DFT results

Formula; System; Method; Remark; Result
slab model of the orthorhombic Pca21 ZrO2 (001) surface (free-standing, 6 cation layers); polar axis c, in-plane lattice relaxed, with areas as cut, with 1 × (OH⁻ added on the positive face and H⁺ added on the negative face) per 27 Å² cell; r2SCAN+rVV10; "not checked against measurements; rough, as the bare film leaves this phase"; energy change from the bare film (per pair of charges put on the faces, taking up H2O, negative if favorable) 0.512 eV
slab model of the orthorhombic Pca21 Hf0.5Zr0.5O2 (001) surface (free-standing, 6 cation layers); polar c axis, alternating Hf/Zr planes, 1 × (F⁻ added to the positive face, O → F on the negative face) per 26 Å² surface cell; one-shot HSE06 on r2SCAN+rVV10 orbitals and geometries; "not checked against measurements; rough, as the bare film leaves this phase"; energy change from the bare film (per pair of charges put on the faces, taking up HF and giving off H2O, negative if favorable) -1.385 eV
a free-standing (001) film of 4 cation layers cut from polar orthorhombic (Pca21) HfO2; polar axis c, with 2 H2O taken up on each face per 26 Å² cell; one-shot HSE06 on r2SCAN+rVV10 orbitals and geometries; "the same calculation in r2SCAN+rVV10 missed its lab check; includes the effect of the field from its faces' net charge; it may have no barrier to the lower form; rough, as the bare film leaves this phase; only metastable"; energy change from the bare film (per H2O taken up, negative if favorable) -1.078 eV